Calculated properties

MACE-MPA-0 (machine-learned potential) run on delafossite AgTaN₂, ε_biax = -1% in the (0001) plane finished: volume = 13.6 Å^3/atom
AM05 run on Ga2PAs (Cm) finished: volume = 21.9 Å^3/atom